First-principles data

Compound & Space group & Case & Theory & Remark & Result \\
\hline
rock-salt TiC & Fm$\bar{3}$m & dilute Mo solute & r2SCAN & it replaces Ti; with a chemical potential of -1.96 eV for the replaced atom & dissolution energy from the elemental solute -0.65 eV \\
Er$_{5}$Au$_{2}$Bi & I4/mcm & (001) surface plane, terminated by a half layer of Bi over 2 Er & r2SCAN & - & displacement of surface bismuth atoms away from the middle of the slab -0.08 Å \\
Mg$_{2}$WO$_{5}$ & Cmcm & (100) surface plane, terminated by Mg$_{2}$WO$_{5}$ over Mg$_{2}$WO$_{5}$, from the bulk band edges & r2SCAN & - & conduction band minimum below the vacuum level 4.2 eV \\
Ge$_{2}$ON$_{2}$ & Cmc2$_{1}$ & S on the N site & HSE06 & - & (+/−) charge transition level above the VBM 3.74 eV; (+/−) charge transition level below the CBM 0.69 eV \\